DFT results

Eu2Sn (P6_3/mmc, hexagonal)
functional: r²SCAN+rVV10
remark: the magnetic order is undecided
net spin moment: 4.68 μB/atom

CrRuO4 (I41md)
functional: r²SCAN+U
density: 5.88 g/cm^3
total density of states (TDOS) at EF: 0.335 per eV per atom

CrTiCl6 (R3, rhombohedral)
functional: r²SCAN+U
volume per atom: 24.8 Å^3/atom

RbSbF6 (R-3)
functional: HSE
theoretical bandgap: 8.11 eV

CaAl2Se4 (Ama2, orthorhombic)
functional: r²SCAN+rVV10
net spin moment: 0.00 μB/atom

RbBrCl4 (I4/mcm)
functional: r²SCAN+rVV10
E_form: -0.85 eV per atom

MnCl2 (P-1)
functional: r²SCAN+U+rVV10
E_form: -1.63 eV per atom
measured: MnCl2 (hexagonal, R-3m): formation enthalpy = -1.663 eV/atom

Li2Fe2WO8 (P1, triclinic)
functional: r²SCAN+U
density: 5.72 g/cm^3
ΔE vs. competing phases: 124 meV atom⁻¹